First-principles data

Q: What does ωB97M-V//r²SCAN+rVV10 give for the reaction Y* + 3 Hhfac(g) → Y vacancy holding 3 H + Y(hfac)3(g) at a top Y atom (originally bonded to 5 O) on clean Y2O3(111) slab with the bixbyite structure (lateral cell area of 1.94 nm²) (remark: r2SCAN+rVV10 missed its lab check on which materials etch)?
A: The overall reaction energy per atom removed is -2.15 eV.